Calculated properties

activated complex of the gas-phase ligand exchange MoI4 + SiH3N(CH3)2 → Mo(N(CH3)2)I3 + SiH3I, triplet path / ωB97X-D3(BJ) / r_Mo–I (breaking bond) 2.81 angstrom / Mo-I Mayer bond order (breaking bond) 0.61 / r_Si–N (breaking bond) 2.25 angstrom / Si-N Mayer bond order (breaking bond) 0.35 / Mo-N distance (forming bond) 2.02 angstrom / Mo–N Mayer bond order (forming bond) 0.76